At the r2SCAN+rVV10 level, a shorted Hf<sub>0.5</sub>Zr<sub>0.5</sub>O<sub>2</sub>-based FeCAP (Pca21 phase, (001) orientation) with CoSi<sub>2</sub>(001) electrodes terminated by silicon (8 cation planes thick, ordered alloy, fluorite-type CoSi2 strained to fit the film, abrupt single-domain model, polarization counted from cubic fluorite, with 1/2 O added and 1/2 H added for each outermost cation at its top interface, polarized away from the top interface, at the interface that the polarization points away from) (remark: not checked against measurements; the electrode is strained by up to 5.1%; an electrode reconstructed) shows a vertical distance between the outermost film cations and the electrode's surface plane of 2.95 Å, a rumpling of the electrode's first atomic plane of 0.13 Å, a total Bader charge in the interface-side half of the electrode slab of 10.47 e/nm², a mean Bader charge on the outermost hydrogen atoms of the film of -0.66 e, a mean Bader charge on the outermost oxygen atoms of the film of -1.48 e and a maximum height of the film's H atoms above its outermost cation plane of 1.51 Å.
According to r2SCAN+rVV10, a (001)-oriented ferroelectric PbZr<sub>0.5</sub>Ti<sub>0.5</sub>O<sub>3</sub> film (P4mm) sandwiched between short-circuited iridium-terminated IrAl(001) electrodes (17 cation planes thick, ending in PbO, ordered alloy, CsCl-type IrAl strained to fit the film, abrupt single-domain model, at the interface that the polarization points away from) (remark: not checked against measurements; the electrode is strained by up to 5.7%) has a vertical distance between the outermost film cations and the electrode's surface plane of 2.58 Å, a rumpling of the electrode's first atomic plane of 0.17 Å, a total Bader charge in the interface-side half of the electrode slab of 1.71 e/nm², a mean Bader charge on the outermost oxygen atoms of the film of -1.09 e and a maximum height of the film's O atoms above its outermost cation plane of 0.59 Å.
According to r2SCAN+rVV10, a shorted capacitor of tetragonal (P42/nmc) HfO2 (100) between Ta-ended TaN(111) electrodes (8 cation planes thick, clamped to the polar phase's lattice, pseudocubic indices, fourfold axis in the plane along the polar phase's long axis, rock-salt TaN strained to fit the film, abrupt single-domain model, at the narrower of its two interfaces) (remark: not checked against measurements; an electrode reconstructed; the film reconstructed here) has a vertical distance between the outermost film cations and the electrode's surface plane of 2.66 Å, a rumpling of the electrode's first atomic plane of 0.20 Å, a total Bader charge in the interface-side half of the electrode slab of 4.54 e/nm², a mean Bader charge on the outermost oxygen atoms of the film of -1.35 e and a maximum height of the film's O atoms above its outermost cation plane of 1.49 Å.
According to r2SCAN+rVV10, a shorted metal/ferroelectric/metal capacitor with a tetragonal BaTiO<sub>3</sub> (001) film (space group P4mm) between a SrO-ended SrRuO<sub>3</sub>(001) bottom contact and an Al(001) top contact (17 cation planes thick, ending in TiO2, cubic perovskite SrRuO3 and fcc Al strained to fit the film, abrupt single-domain model, polarized away from the top interface, reached by spontaneous reversal from the opposite polarity, at the interface that the polarization points toward) (remark: not checked against measurements; an electrode reconstructed) has a vertical distance between the outermost film cations and the electrode's surface plane of 1.88 Å, a rumpling of the electrode's first atomic plane of 0.14 Å, a total Bader charge in the interface-side half of the electrode slab of 0.28 e/nm², a mean Bader charge on the outermost oxygen atoms of the film of -1.32 e and a maximum height of the film's O atoms above its outermost cation plane of -0.11 Å.
At the r2SCAN+rVV10 level, a ferroelectric Pca2_1 Hf<sub>0.5</sub>Zr<sub>0.5</sub>O<sub>2</sub>(001) film sandwiched between N-terminated TiN(111) electrodes under short-circuit conditions (6 cation planes thick, ordered alloy, rock-salt TiN strained to fit the film, abrupt single-domain model, polarization counted from cubic fluorite, at the interface that the polarization points toward) (remark: not checked against measurements; an electrode reconstructed; the film reconstructed here) shows a vertical distance between the outermost film cations and the electrode's surface plane of 2.11 Å, a rumpling of the electrode's first atomic plane of 0.13 Å, a total Bader charge in the interface-side half of the electrode slab of -3.57 e/nm², a mean Bader charge on the outermost oxygen atoms of the film of -1.26 e and a maximum height of the film's O atoms above its outermost cation plane of 0.50 Å.
According to r2SCAN+rVV10, the short-circuited Ag/PbZr<sub>0.5</sub>Ti<sub>0.5</sub>O<sub>3</sub>/Ag heterostructure (tetragonal P4mm film, all layers (001)-oriented) (16 cation planes thick, ending in (Zr,Ti)O2 below and PbO above, ordered alloy, fcc Ag strained to fit the film, single domain, polarized toward the top interface, at the interface that the polarization points toward) (remark: not checked against measurements) has a vertical distance between the outermost film cations and the electrode's surface plane of 2.44 Å, a rumpling of the electrode's first atomic plane of 0.00 Å, a total Bader charge in the interface-side half of the electrode slab of -0.87 e/nm², a mean Bader charge on the outermost oxygen atoms of the film of -1.20 e and a maximum height of the film's O atoms above its outermost cation plane of -0.33 Å.
According to r2SCAN+rVV10, a ferroelectric o-phase (Pca21) Hf<sub>0.5</sub>Zr<sub>0.5</sub>O<sub>2</sub> (001) layer between two grounded W (110) contacts (8 cation planes thick, ordered alloy, bcc W strained to fit the film, single domain, polarization counted from cubic fluorite, with Ga in place of all the outermost cations and 1/2 O removed for each outermost cation at its top interface, polarized toward the top interface, at the interface that the polarization points away from) (remark: not checked against measurements; an interface reacted) has a vertical distance between the outermost film cations and the electrode's surface plane of 2.80 Å, a rumpling of the electrode's first atomic plane of 0.25 Å, a total Bader charge in the interface-side half of the electrode slab of 3.26 e/nm², a mean Bader charge on the outermost oxygen atoms of the film of -1.26 e and a maximum height of the film's O atoms above its outermost cation plane of 1.48 Å.
At the r2SCAN+rVV10 level, a shorted capacitor of wurtzite Zn0.67Mg0.33O (0001) between Al-ended RuAl(001) electrodes (8 cation planes thick, ordered alloy with zigzag chains of the rarer cation, CsCl-type RuAl strained to fit the film, abrupt single-domain model, at the interface that the polarization points toward) (remark: not checked against measurements; the electrode is strained by up to 5.9%; the film reconstructed here) shows a vertical distance between the outermost film cations and the electrode's surface plane of 2.37 Å, a rumpling of the electrode's first atomic plane of 0.30 Å, a total Bader charge in the interface-side half of the electrode slab of 2.03 e/nm², a mean Bader charge on the outermost oxygen atoms of the film of -1.46 e and a maximum height of the film's O atoms above its outermost cation plane of 0.36 Å.